- dissociative electron attachment to gas-phase GeCl(OH)3 forming OH⁻ and GeCl(OH)2: B2GP-PLYP-D3(BJ)//ωB97X-D3(BJ) (remark: not checked against measurements) thermochemical threshold at 0 K 2.61 eV
- gas-phase dissociative ionization e⁻ + GaMe(NiPr2) → GaMe⁺ + NiPr2 + 2 e⁻: ωB97M-V//ωB97X-D3(BJ) (remark: not checked against measurements) thermochemical threshold at 0 K 9.23 eV
- electron-impact dissociative attachment of SiCl3(NH3) gas forming SiCl2(NH3) and Cl⁻: PBE0-D3(BJ)//ωB97X-D3(BJ) (remark: not checked against measurements) thermochemical threshold at 0 K -1.11 eV
- gas-phase dissociative ionization e⁻ + BMe3(NH3) → BMe3 + NH3⁺ + 2 e⁻: PBE0-D3(BJ)//ωB97X-D3(BJ) (remark: not checked against measurements) thermochemical threshold at 0 K 10.59 eV
- the gas-phase ion-pair formation e⁻ + BeCl → Be⁺ + Cl⁻ + e⁻: r²SCAN-D4//ωB97X-D3(BJ) (remark: not checked against measurements) thermochemical threshold at 0 K 9.56 eV
- dissociative attachment of a free electron to CaBr2 (gas phase, products CaBr⁻ and Br): PBE0-D3(BJ)//ωB97X-D3(BJ) (remark: not checked against measurements) thermochemical threshold at 0 K 3.09 eV
- the gas-phase dissociative electron attachment e⁻ + RuMe(CO) → Ru(CO) + CH3⁻: B2GP-PLYP-D3(BJ)//ωB97X-D3(BJ) (remark: not checked against measurements) thermochemical threshold at 0 K 2.37 eV
- gas-phase electron-impact dissociative ionization e + CaH2 → CaH⁺ + H + 2e: r²SCAN-D4//ωB97X-D3(BJ) (remark: not checked against measurements) thermochemical threshold at 0 K 8.05 eV
- gas-phase ion-pair process e⁻ + WF5(SH) → WF5⁺ + SH⁻ + e⁻: B2GP-PLYP-D3(BJ)//ωB97X-D3(BJ) (remark: not checked against measurements) thermochemical threshold at 0 K 9.26 eV
- electron ionization of gaseous SiCl(SH) with neutral loss of SiCl to leave SH⁺ and 2 free electrons: PBE0-D3(BJ)//ωB97X-D3(BJ) (remark: not checked against measurements) thermochemical threshold at 0 K 13.98 eV
- gas-phase dissociative electron attachment e⁻ + PH(OMe) → PH⁻ + OCH3: ωB97M-V//ωB97X-D3(BJ) (remark: not checked against measurements) thermochemical threshold at 0 K 2.35 eV
- the gas-phase dissociative ionization e⁻ + GaBr3(NCMe) → GaBr3 + MeCN⁺ + 2 e⁻, NCMe: acetonitrile: B2GP-PLYP-D3(BJ)//ωB97X-D3(BJ) (remark: not checked against measurements) thermochemical threshold at 0 K 12.95 eV
- dissociative (e,2e) reaction of gas-phase SiO yielding Si⁺ and atomic O: B2GP-PLYP-D3(BJ)//ωB97X-D3(BJ) (remark: not checked against measurements) thermochemical threshold at 0 K 16.11 eV
- electron-impact cracking of Mo(CO)2 gas to Mo(CO)⁺ + CO + 2e⁻: PBE0-D3(BJ)//ωB97X-D3(BJ) (remark: not checked against measurements; a ground state's spin is unsure) thermochemical threshold at 0 K 8.34 eV
- gas-phase ion-pair formation e⁻ + SnMe2Br → SnMeBr⁺ + CH3⁻ + e⁻: PBE0-D3(BJ)//ωB97X-D3(BJ) (remark: not checked against measurements) thermochemical threshold at 0 K 9.79 eV
- gas-phase dissociative electron attachment e⁻ + Si(iBu)F2 → Si(iBu)F⁻ + F: B2GP-PLYP-D3(BJ)//ωB97X-D3(BJ) (remark: not checked against measurements) thermochemical threshold at 0 K 4.77 eV
- gas-phase dissociative ionization e⁻ + MoCl4(NCMe)2 → MoCl3(NCMe)2⁺ + Cl + 2 e⁻, NCMe: acetonitrile: ωB97M-V//ωB97X-D3(BJ) (remark: not checked against measurements) thermochemical threshold at 0 K 8.89 eV
- the gas-phase dissociative electron attachment e⁻ + TiCl3(NH3) → TiCl3⁻ + NH3: B2GP-PLYP-D3(BJ)//ωB97X-D3(BJ) (remark: not checked against measurements) thermochemical threshold at 0 K -0.72 eV
- gas-phase ion-pair dissociation e⁻ + SnFI3 → SnFI2⁺ + I⁻ + e⁻: CCSD(T)//ωB97X-D3(BJ) (remark: not checked against measurements) thermochemical threshold at 0 K 7.51 eV
- gas-phase dissociative electron attachment e⁻ + SnH3(NMe2) → SnH3 + NMe2⁻: PBE0-D3(BJ)//ωB97X-D3(BJ) (remark: not checked against measurements) thermochemical threshold at 0 K 2.00 eV
- the gas-phase dissociative ionization e⁻ + BCl2(O2CH) → BCl(O2CH) + Cl⁺ + 2 e⁻: ωB97M-V//ωB97X-D3(BJ) (remark: not checked against measurements) thermochemical threshold at 0 K 17.39 eV
- gas-phase dissociative ionization e⁻ + Ta(NEt)H3 → Ta(NEt)H2 + H⁺ + 2 e⁻: PBE0-D3(BJ)//ωB97X-D3(BJ) (remark: not checked against measurements) thermochemical threshold at 0 K 16.93 eV
- electron-impact dissociative attachment of CBr2I2 gas forming CBrI2 and Br⁻: r²SCAN-D4//ωB97X-D3(BJ) (remark: not checked against measurements) thermochemical threshold at 0 K -1.30 eV
- gas-phase dissociative ionization e⁻ + Zr(CF3)(OMe)3 → Zr(CF3)(OMe)2 + OCH3⁺ (rearranged) + 2 e⁻: B2GP-PLYP-D3(BJ)//ωB97X-D3(BJ) (remark: not checked against measurements) thermochemical threshold at 0 K 12.22 eV